Simulation summary

SrZrO2 (R3m, no. 160), (11-20) slab, film 3.6 angstroms in thickness by r²SCAN → work function φ 2.61 eV
B2 AgY, (110) slab, film 10.1 angstroms in thickness by PBEsol → work function φ 3.36 eV
Sc2Ge2Te5 (P-3m1, no. 164), neutral interstitial oxygen atom (O_i), 36-atom host supercell, chemical potentials taken from the elemental phases by rev-vdW-DF2 (remark: doubtful) → formation energy E_f -0.77 eV
calcium fluoride (Pnma, no. 62), bismuth-for-calcium substitution (Bi_Ca), 1-in-8 replacement by rSCAN → total spin moment ms of the cell 1 μ_B, largest local magnetic moment (spin contribution) 0.614 μ_B
Al6P2As3Sb (Cm, no. 8), (010) slab, film 12.1 angstroms in thickness by HSE06@PBE → ionisation energy 5.61 eV
diniobium carbide (P-3m1, no. 164), (10-10) slab, film 10.9 angstroms in thickness by PET-OMat-S (machine-learned potential) → surface energy σ 2.76 J/m2
In2B2AsP3 (Pm, no. 6) by MACE-MPA-0+D3(BJ) (machine-learned potential) → Voigt–Reuss–Hill shear modulus 24.62 GPa, polycrystalline Young's modulus (Hill) 66.75 GPa, VRH Poisson's ratio 0.356, empirical Vickers hardness estimate 3.717 GPa
ordered W0.5Mo0.5S1.75Te0.25 (P3m1, no. 156), neutral tungsten-site vacancy (V_W) (site 1 of 2), periodic cell with 36 atoms by r2SCAN+D3(BJ) → calculated width of the largest electronic gap close to EF 0.530 eV, calculated HOMO-LUMO energy gap ΔEHL 0.530 eV
orthorhombic CaZrO3 (Pnma), (100) surface, 8.7 Å film by LDA → calculated band-gap energy 3.67 eV
ordered GeS0.5Te0.5 (Cm, no. 8), neutral tellurium-on-sulfur antisite defect (Te_S), 36-atom host supercell, chemical potentials taken from the elemental phases by SevenNet-l3i5 (machine-learned potential) → formation energy E_f 0.42 eV
indium(I) iodide (Cmcm, no. 63), two-dimensional crystal, 1 ML by LDA → ionisation energy 5.09 eV
WAl12 (Im-3) by PET-OMat-S (machine-learned potential) → atomic volume 16.8 Å³/atom
Cd2PI (R3m, no. 160), (11-20) slab, film 6.5 angstroms in thickness by PBEsol → surface energy σ 0.28 J/m2
tungsten dinitride (P6_3/mmc, no. 194), (11-20) slab, film 5.9 angstroms in thickness by PBE → mean distance to the closest neighbouring atom 1.577 Å, slab thickness between the outermost nuclei 4.369 Å, shortest interatomic distance d_min 1.324 Å
Mg6SiGe2 (Immm, no. 71), (100) slab, film 9.1 angstroms in thickness by HSE06 → calculated Eg (direct) 0.848 eV
Be3PBi (Pmm2, no. 25) by SevenNet-0 (machine-learned potential) (remark: doubtful: it relaxed to a cell whose proportions differ from the given one's by over 8%) → atomic volume 16.8 Å³/atom
zincblende indium antimonide (F-43m, no. 216) by r²SCAN → length of lattice vector a 6.558 Å, mass per unit volume 5.571 g/cm3, mean distance to the closest neighbouring atom 2.840 Å, mean interatomic distance between indium and its 4 nearest neighbouring atoms 2.840 Å [lab value: a = 6.479 Å (sphalerite, 298 K), density = 5.775 g/cm³ (298 K)]
gamma-alane, neutral hydrogen-site vacancy (V_H) (site 2 of 4), 48-atom host supercell, Al-rich regime by PBEsol → formation energy E_f 1.36 eV
In2Ga2Al2SbAs5 (C2, no. 5) by PBEsol (remark: doubtful: the gap is so narrow that the bands may be inverted) → directionally averaged hole effective mass (harmonic mean) 0.063 m_e
C54 titanium digermanide (Fddd, no. 70) by LDA (remark: doubtful: it includes the strain energy of another functional's geometry) → formation energy from the elements -0.50 eV atom⁻¹
TiMoP2 (Imm2, no. 44) by PBE → lowest optical phonon frequency at Γ (imaginary shown as negative) 197.8 cm^-1
CoPt, (11-20)-oriented slab, slab thickness ca. 8 Å, Miller indices {110} referred to the underlying cubic lattice by PBEsol → net magnetic moment μ 1.15 μ_B/atom
Ge (P43212), (001) surface, 3.6 Å film, hydrogen-capped by PBE → electron affinity 3.06 eV
ordered BaZr0.5Ti0.5O3 (Fm-3m, no. 225), fluorine-for-oxygen substitution (F_O), 1-in-24 replacement by vdW-DF2 (remark: doubtful: it includes the strain energy of another functional's geometry) → energy of substitution -0.35 eV
ZrTiN2 (R-3m) by LDA → electronic DOS in a window of about ±0.4 eV centered on the Fermi energy 0.359 states/eV per atom
KCu4S3 (P4/mmm, no. 123) by PBEsol → electronic DOS in a window of about ±0.4 eV centered on the Fermi energy 0.501 states/eV per atom
AgIn (P-6m2, no. 187), (11-20) slab, film 6.3 angstroms in thickness by PBEsol → electronic DOS in a window of about ±0.2 eV centered on the Fermi energy 0.353 states/eV per atom
Y2AlSi2 (Immm, no. 71), (100) slab, film 8.2 angstroms in thickness by r²SCAN → work function φ 3.65 eV
HfZrH4 (C2/m), (010) surface, 5.3 Å film by PBE → work function φ 2.73 eV
ordered Hf1.5Ti0.5CN (P4mm, no. 99) by PBE → formation energy from the elements -1.33 eV atom⁻¹
SnGeO4 (Cmmm) by PBEsol → Voigt–Reuss–Hill shear modulus 105.2 GPa, polycrystalline Young's modulus (Hill) 270.7 GPa
zincblende Sn0.5Ge0.5 by PET-OMat-S (machine-learned potential) → atomic volume 30.0 Å³/atom